First-principles data

According to HSE06, interstitial H near the interface of Al2O3 on As-terminated In0.5Ga0.5As(001) (0.3 Å into the amorphous Al2O3 from interface 2, the lower As-terminated (001) face of In0.5Ga0.5As against Al2O3, bonded to 1 O at charge +1, bonded to 2 Al at charge -1) (remark: one site in one model) has a net magnetic moment (spin only) in charge state +1 of 0.00 μB, a shortest bond length of the H atom, to O, charge state +1 of 0.965 angstrom and an IAO charge of the H atom, charge state +1 of 0.40 e.
At the HSE06 level, a Si dangling bond (backed by two Si and one Ge, a model of the Pb1 centre) near the interface of SiO2 on Si0.75Ge0.25(001) strained to Si (1.0 Å into the Si0.75Ge0.25 from interface 1) (remark: one site in one model) shows a net magnetic moment (spin only) in charge state -1 of 0.00 μB, a shortest bond distance from the Si atom, to a neighboring Si, charge state -1 of 2.337 angstrom and an IAO charge of the Si atom, charge state -1 of -0.36 e.
According to HSE06, an N vacancy near the interface of Si₃N₄ on the polar faces of Al₀.₂₅Ga₀.₇₅N (3.7 Å inside the a-Si₃N₄ layer, measured from interface 2 with the N-face (0001̄) of Al₀.₂₅Ga₀.₇₅N, site bonded to 3 Si atoms) (remark: one site in one model) has a net magnetic moment (spin only) in charge state -1 of 0.00 μB and a shortest Si-Si distance across the vacancy in charge state -1 of 2.25 angstrom.
According to HSE06, an O vacancy with added N near the interface of amorphous Al2O3 on amorphous InGa3Zn2O8 (0.3 Å into the amorphous InGa3Zn2O8 from interface 1) (remark: one site in one model) has a net magnetic moment (spin only) in charge state +4 of 1 μB, a shortest bond length of the N atom, to O, charge state +4 of 1.132 angstrom, an IAO charge of the N atom, charge state +4 of 0.06 e and a largest atomic Hirshfeld spin population, on N, charge state +4 of 0.47 μB.
According to HSE06, Se substituting for In in free-standing monolayer InSe (remark: such sites, shapes and spins missed their lab check) has a total magnetic moment (spin only) in charge state +2 of 1 μB, a total magnetic moment (spin only) in charge state +1 of 0.0 μB, a total magnetic moment (spin only) in charge state 0 of 1 μB, a total magnetic moment (spin only) in charge state -1 of 0.0 μB and a total magnetic moment (spin only) in charge state -2 of 1 μB.
At the HSE06 level, an O vacancy with added H near the interface of amorphous SiO2 on amorphous InGaZnO4 (model 2) (1.2 Å into the amorphous InGaZnO4 from interface 1) (remark: one site in one model; the passivant doesn't stay bonded at the defect; the defect moves or rebonds away from this site; its depth differs with its charge) shows a net magnetic moment (spin only) in charge state +3 of 0.00 μB, a shortest bond length of the H atom, to O, charge state +3 of 0.994 angstrom and an IAO charge of the H atom, charge state +3 of 0.36 e.
At the HSE06 level, missing O atom with F added, near the boundary of amorphous Al₂O₃ on amorphous In₃GaZn₂O₈ (at a depth of 1.3 Å in amorphous Al₂O₃ from interface 1) (remark: one site in one model) shows a net magnetic moment (spin only) in charge state +1 of 0.00 μB, a shortest bond length of the F atom, to Al, charge state +1 of 1.78 angstrom and an IAO charge of the F atom, charge state +1 of -0.48 e.
According to HSE06, oxygen interstitial close to the amorphous HfO₂/amorphous InGaZn₄O₇ interface (InGaZn₄O₇ (amorphous), 7.1 Å in from interface 1, first coordination shell 1 In + 1 O + 1 Zn at defect charge 0 vs. 1 Ga + 1 In + 1 Zn at -2) (remark: one site in one model) has a net magnetic moment (spin only) in charge state 0 of 0.00 μB, a shortest bond distance from the O atom, to a neighboring O, charge state 0 of 1.456 angstrom and an IAO charge of the O atom, charge state 0 of -0.58 e.